{"compound": "Sr3AsClBr2", "space_group": "P4/mmm", "system": "neutral Cl-on-Br antisite, 28-atom cell, from the pure elements", "method": "PET-OMat-S+D3(BJ) (machine-learned potential)", "formation energy E_f [eV]": -0.50}
{"compound": "Ta4Cr9", "space_group": "R-3m", "system": "neutral Va_Ta center (16-fold site), 52-site supercell, μ_Cr at the Cr-rich limit", "method": "PBEsol", "formation energy E_f [eV]": 4.88}
{"compound": "LaScAl2", "space_group": "Fm-3m", "system": "neutral Sc_Al center, 32-atom simulation cell, with respect to the elemental phases", "method": "PBEsol", "formation energy E_f [eV]": 0.79}
{"compound": "LaNi3Cu", "space_group": "Imma", "system": "neutral Ni vacancy (8-fold site), 30-atom cell, from the pure elements", "method": "PBEsol", "formation energy E_f [eV]": 0.78}
{"compound": "Hf8Ga2C3N3", "space_group": "P-3m1", "system": "neutral H interstitial, 48-atom cell, from the pure elements", "method": "SevenNet-l3i5 (machine-learned potential)", "formation energy E_f [eV]": 0.23}
{"compound": "Hf2ZrNi4Si4", "space_group": "C2/m", "system": "neutral Va_Hf center, 33-atom simulation cell, with respect to the elemental phases", "method": "r²SCAN+rVV10", "remark": "doubtful: it includes the strain energy of another functional's geometry", "formation energy E_f [eV]": 4.41}
{"compound": "Zr2Pd2Ag2InAl", "space_group": "P-4m2", "system": "neutral Al_In center, 32-atom simulation cell, with respect to the elemental phases", "method": "mBEEF", "remark": "doubtful: it includes the strain energy of another functional's geometry", "formation energy E_f [eV]": -0.23}
{"compound": "Ti2NbIn", "space_group": "P4/mmm", "system": "neutral In_Nb center, 32-atom simulation cell, with respect to the elemental phases", "method": "r²SCAN+D3(BJ)-ATM+SOC", "formation energy E_f [eV]": -0.31}
{"compound": "Zr6PtGe2", "space_group": "P31m", "system": "neutral Va_Zr center (4-fold site), 27-atom simulation cell, with respect to the elemental phases", "method": "HSE06", "remark": "doubtful: it includes the strain energy of another functional's geometry", "formation energy E_f [eV]": 2.67}
{"compound": "Ba2Ag4Ga3Al", "space_group": "C222", "system": "neutral Al-on-Ag antisite (site 1 of 3), 30-atom cell, from the pure elements", "method": "SevenNet-0 (machine-learned potential)", "formation energy E_f [eV]": -0.14}
{"compound": "InGa6AlSb8", "space_group": "P1", "system": "neutral In_Ga center (site 6 of 6), 32-atom simulation cell, with respect to the elemental phases", "method": "r²SCAN", "formation energy E_f [eV]": 0.02}
{"compound": "CoGa4Al", "space_group": "I4/mcm", "system": "neutral Ga_Al center, 24-atom simulation cell, with respect to the elemental phases", "method": "r²SCAN-L", "remark": "doubtful: it includes the strain energy of another functional's geometry", "formation energy E_f [eV]": 0.24}
{"compound": "Ta6Nb5", "space_group": "C2/m", "system": "neutral Va_Nb center (next to 3 Nb and 5 Ta), 33-site supercell, μ_Ta at the Ta-rich limit", "method": "PBEsol", "formation energy E_f [eV]": 3.11}
{"compound": "KBa2TlI6", "space_group": "R3", "system": "neutral Va_Ba center (site 1 of 2), 30-atom simulation cell, with respect to the elemental phases", "method": "BEEF-vdW", "remark": "doubtful: it includes the strain energy of another functional's geometry", "formation energy E_f [eV]": 6.99}
{"compound": "Y3RhAl3Sn2", "space_group": "P31m", "system": "neutral Al_Y center, 27-atom simulation cell, with respect to the elemental phases", "method": "PET-OMat-S (machine-learned potential)", "formation energy E_f [eV]": 1.98}
{"compound": "WGeAs", "space_group": "C2/m", "system": "neutral N_i center, 36-atom simulation cell, with respect to the elemental phases", "method": "PBEsol", "formation energy E_f [eV]": 1.33}
{"compound": "TiAgAl2", "space_group": "I-4m2", "system": "neutral Va_Ag center, 36-atom simulation cell, with respect to the elemental phases", "method": "PBEsol", "formation energy E_f [eV]": 1.73}
{"compound": "Y3Sc2In3N8", "space_group": "Cm", "system": "neutral Y_In center (site 3 of 3), 32-atom simulation cell, with respect to the elemental phases", "method": "HSE06", "remark": "doubtful: it includes the strain energy of another functional's geometry", "formation energy E_f [eV]": -4.11}
{"compound": "Ba2AgGa4Ge3", "space_group": "P-4m2", "system": "neutral Va_Ga center (site 1 of 3), 30-atom simulation cell, with respect to the elemental phases", "method": "HSE06", "remark": "doubtful: it includes the strain energy of another functional's geometry", "formation energy E_f [eV]": 0.08}
{"compound": "Ca3AsP2", "space_group": "P-62m", "system": "neutral As_i center, 36-atom simulation cell, with respect to the elemental phases", "method": "HSE06", "remark": "doubtful: it includes the strain energy of another functional's geometry", "formation energy E_f [eV]": 1.65}
{"compound": "Ni9Si2Sb", "space_group": "P4/mmm", "system": "neutral Va_Sb center, 48-atom simulation cell, with respect to the elemental phases", "method": "r²SCAN+rVV10", "formation energy E_f [eV]": 2.11}
{"compound": "Sn3P4", "space_group": "R-3m", "system": "neutral P vacancy (site 2 of 2), 28-atom cell, Sn-rich", "method": "r²SCAN", "formation energy E_f [eV]": 0.43}
{"compound": "Zr2In", "space_group": "P6_3/mmc", "system": "neutral Va_Zr center (14-fold site), 36-site supercell, μ_Zr at the Zr-rich limit", "method": "r²SCAN", "formation energy E_f [eV]": 1.74}
{"compound": "Mg2CrMn3S8", "space_group": "R-3m", "system": "neutral Va_Mn center, 28-atom simulation cell, with respect to the elemental phases", "method": "MS-PBEl", "remark": "doubtful: it includes the strain energy of another functional's geometry", "formation energy E_f [eV]": 1.48}